{"compound": "breakdown of SiF(CH3)3 already adsorbed on ruthenium (0001) into SiF(CH3)2* and CH3*", "method": "harmonic transition-state theory on RPBE//rev-vdW-DF2", "log10 of the backward rate constant in s⁻¹ (300 °C, per site at unit coverages)": -3.5, "log10 of the reaction probability per collision from the gas (300 °C)": -21.8}
{"compound": "the reaction CNH2* → NH2* + C* on Al/Sc-terminated Al3Sc(111)", "method": "harmonic transition-state theory on r²SCAN+rVV10//rev-vdW-DF2", "remark": "the same calculation in rev-vdW-DF2 missed its lab check on barriers; an adsorbed atom has sunk below the surface", "log10 of the backward rate constant in s⁻¹ (300 °C, per site at unit coverages)": -9.0}
{"compound": "Ru(PF3)4* dissociation to Ru(PF3)3* + PF3* on RuAl(100)-Al", "method": "harmonic transition-state theory on rev-vdW-DF2", "remark": "this method missed its lab check on barriers; an adsorbate has partly split", "log10 of the backward rate constant in s⁻¹ (300 °C, per site at unit coverages)": -14.9}
{"compound": "the reaction NH3* + F* → NH2* + HF* on Al-terminated Al3Ti(110)", "method": "harmonic transition-state theory on RPBE//rev-vdW-DF2", "log10 of the backward rate constant in s⁻¹ (300 °C, per site at unit coverages)": 7.7}
{"compound": "*SiFI2 → *SiI2 + *F on the Ni/Si-terminated NiSi(111) facet", "method": "harmonic transition-state theory on rev-vdW-DF2", "remark": "this method missed its lab check on barriers; the surface itself rearranges; a bond is so stretched that an adsorbate may be little more than its pieces; no saddle was found on the path", "log10 of the backward rate constant in s⁻¹ (300 °C, per site at unit coverages)": 3.5}
{"compound": "conversion of surface-bound MoO2F2 and Si(CH3)3 into surface-bound MoO2F and SiF(CH3)3 on Mo(110)", "method": "harmonic transition-state theory on rev-vdW-DF2", "remark": "this method missed its lab check on barriers; only an estimate, as no saddle converged; further bonds break past the saddle", "log10 of the backward rate constant in s⁻¹ (300 °C, per site at unit coverages)": 1.0}
{"compound": "the reaction TaCl5* + AlCl3* → AlCl4* + TaCl4* on Al-terminated Al3Ta(110)", "method": "harmonic transition-state theory on rev-vdW-DF2", "remark": "this method missed its lab check on barriers; the program warned about an electronic state; close to its periodic image, so may depend on the cell's size; the barrier may be too low, as DFT didn't follow the whole path", "log10 of the backward rate constant in s⁻¹ (300 °C, per site at unit coverages)": -0.2}
{"compound": "reaction Ti(N(CH3)2)2Cl2* + SiH3* → Ti(N(CH3)2)2Cl* + SiH3Cl* on Si-terminated C54-TiSi2(111)", "method": "harmonic transition-state theory on r²SCAN+rVV10//rev-vdW-DF2", "remark": "the same calculation in rev-vdW-DF2 missed its lab check on barriers; a pose with a barely broken bond is lower", "log10 of the backward rate constant in s⁻¹ (300 °C, per site at unit coverages)": 7.8}
{"compound": "cleavage of SiCl3N(CH3)2* into N(CH3)2* and SiCl3* on PtSi(011) terminated by Si (axis convention b < a < c)", "method": "harmonic transition-state theory on RPBE//rev-vdW-DF2", "log10 of the backward rate constant in s⁻¹ (300 °C, per site at unit coverages)": -9.0, "log10 of the reaction probability per collision from the gas (300 °C)": -17.8}
{"compound": "C2H2(ads) → CHC(ads) + H(ads) on Al-terminated θ-phase CuAl2(001)", "method": "harmonic transition-state theory on r²SCAN+rVV10//rev-vdW-DF2", "remark": "the same calculation in rev-vdW-DF2 missed its lab check on barriers; the surface itself rearranges", "log10 of the backward rate constant in s⁻¹ (300 °C, per site at unit coverages)": 8.4}
{"compound": "conversion of surface-bound N(CH3)2 and H2O2 into surface-bound HN(CH3)2 and OOH on W(110)", "method": "harmonic transition-state theory on r²SCAN+rVV10//rev-vdW-DF2", "remark": "the same calculation in rev-vdW-DF2 missed its lab check on barriers; only an estimate, as no saddle converged; a reactant or product has no intact minimum", "log10 of the backward rate constant in s⁻¹ (300 °C, per site at unit coverages)": 7.1}
{"compound": "the reaction AlH(CH3)2Cl* → Al(CH3)2Cl* + H* on Al/Ir-terminated IrAl(110)", "method": "harmonic transition-state theory on RPBE//rev-vdW-DF2", "log10 of the backward rate constant in s⁻¹ (300 °C, per site at unit coverages)": 10.9}
{"compound": "MoSi2(10-11) surface reaction MoO2I* → MoO2* + I* (hexagonal crystal structure, Si-terminated slab)", "method": "harmonic transition-state theory on r²SCAN+rVV10//rev-vdW-DF2", "remark": "the same calculation in rev-vdW-DF2 missed its lab check on barriers; the surface itself rearranges; the barrier may be too low, as DFT didn't follow the whole path", "log10 of the backward rate constant in s⁻¹ (300 °C, per site at unit coverages)": 5.2}
{"compound": "elementary step Co(PF3)2* → Co(PF3)* + PF3* on CoSi(100) with mixed Co/Si termination", "method": "harmonic transition-state theory on RPBE//rev-vdW-DF2", "remark": "no saddle, as the path falls straight to the products", "log10 of the backward rate constant in s⁻¹ (300 °C, per site at unit coverages)": 11.5}
{"compound": "surface step SiH2OC(CF3)(CHC(CF3)(O))* → SiHOC(CF3)(CHC(CF3)(O))* + H* on the Ir(111) surface", "method": "harmonic transition-state theory on optB88-vdW//rev-vdW-DF2", "remark": "the same calculation in rev-vdW-DF2 missed its lab check on barriers; no saddle was found on the path", "log10 of the backward rate constant in s⁻¹ (300 °C, per site at unit coverages)": 5.5}
{"compound": "the reaction Mo(NH3)I* → MoI* + NH3* on Mo/N-terminated β-Mo2N(001)", "method": "harmonic transition-state theory on optB88-vdW//rev-vdW-DF2", "remark": "the same calculation in rev-vdW-DF2 missed its lab check on barriers; the program warned about an electronic state", "log10 of the backward rate constant in s⁻¹ (300 °C, per site at unit coverages)": 6.6}
{"compound": "the reaction HF* + O* → OH* + F* on Rh(111)", "method": "harmonic transition-state theory on r²SCAN+rVV10//rev-vdW-DF2", "remark": "the same calculation in rev-vdW-DF2 missed its lab check on barriers; the slab's lower magnetic state isn't used", "log10 of the backward rate constant in s⁻¹ (300 °C, per site at unit coverages)": 12.1}
{"compound": "Br atom transfer from adsorbed SiHBr2 to the Si-terminated TaSi2(10-12) surface, leaving SiHBr*", "method": "harmonic transition-state theory on RPBE//rev-vdW-DF2", "remark": "the surface itself rearranges; no saddle was found on the path", "log10 of the backward rate constant in s⁻¹ (300 °C, per site at unit coverages)": 6.6}
{"compound": "elementary step Ti(NH3)I3* → TiI3* + NH3* on TiN(100) with mixed N/Ti termination", "method": "harmonic transition-state theory on optB88-vdW//rev-vdW-DF2", "remark": "the same calculation in rev-vdW-DF2 missed its lab check on barriers; the saddle has no imaginary mode on a rigid slab; a lower minimum than the products' lies just after the saddle", "log10 of the backward rate constant in s⁻¹ (300 °C, per site at unit coverages)": 10.0}
{"compound": "Cl atom transfer from adsorbed SiBrCl3 to the Si-terminated Mo5Si3(110) surface, leaving SiBrCl2*", "method": "harmonic transition-state theory on RPBE//rev-vdW-DF2", "log10 of the backward rate constant in s⁻¹ (300 °C, per site at unit coverages)": -2.2, "log10 of the reaction probability per collision from the gas (300 °C)": -13.8}
{"compound": "the reaction AlH(CH3)F* → AlH(CH3)* + F* on Al/Rh-terminated RhAl(110)", "method": "harmonic transition-state theory on optB88-vdW//rev-vdW-DF2", "remark": "the same calculation in rev-vdW-DF2 missed its lab check on barriers; a bond is so stretched that an adsorbate may be little more than its pieces; the saddle has no imaginary mode on a rigid slab", "log10 of the backward rate constant in s⁻¹ (300 °C, per site at unit coverages)": 10.1}
{"compound": "splitting of surface-bound SiI2CH3 into surface-bound CH3 and SiI2 on the Si-terminated (210) face of TiSi (b shortest, a longest)", "method": "harmonic transition-state theory on r²SCAN+rVV10//rev-vdW-DF2", "remark": "the same calculation in rev-vdW-DF2 missed its lab check on barriers; a bond is so stretched that an adsorbate may be little more than its pieces; further bonds break past the saddle", "log10 of the backward rate constant in s⁻¹ (300 °C, per site at unit coverages)": 1.2}
{"compound": "WCl4* → WCl3* + Cl* on the Si-terminated tetragonal WSi2(112) surface", "method": "harmonic transition-state theory on rev-vdW-DF2", "remark": "this method missed its lab check on barriers; no saddle, as the path falls straight to the products; a reactant or product has no intact minimum", "log10 of the backward rate constant in s⁻¹ (300 °C, per site at unit coverages)": -4.6}
{"compound": "SiIOCH3* dissociation to CH3O* + SiI* on NbSi2(10-12)-Si", "method": "harmonic transition-state theory on RPBE//rev-vdW-DF2", "remark": "a pose with a barely broken bond is lower; the barrier may be too low, as DFT didn't follow the whole path", "log10 of the backward rate constant in s⁻¹ (300 °C, per site at unit coverages)": 5.1}